{"formula": "Xe", "sg": "#229", "xc": "HSE06+D3", "CBM effective mass [m₀]": 0.45}
{"formula": "BaBi₂In₂O₇", "sg": "#155", "xc": "r²SCAN", "CBM effective mass [m₀]": 1.19}
{"formula": "TlNa₄Cl₅", "sg": "#71", "xc": "r²SCAN", "CBM effective mass [m₀]": 0.97}
{"formula": "γ-MgH2", "sg": "Pbcn", "case": "+0.8% uniaxial strain along [010]", "xc": "TM", "CBM effective mass [m₀]": 0.56}
{"formula": "rocksalt CsF", "sg": "#225", "xc": "LDA (VWN)", "CBM effective mass [m₀]": 0.39}
{"formula": "SnH₃BCl₅NSi", "sg": "#11", "xc": "LDA", "CBM effective mass [m₀]": 1.85}
{"formula": "C₁₀H₂₄Cu₂N₄O₈", "sg": "#2", "case": "P = 0.5 GPa", "xc": "SCAN+rVV10", "remark": "not the ground state; doubtful", "CBM effective mass [m₀]": 5.15}
{"formula": "Mg2CdHgTe4", "sg": "I-4", "case": "+1.5% biaxial strain in the (001) plane", "xc": "r²SCAN", "CBM effective mass [m₀]": 0.15}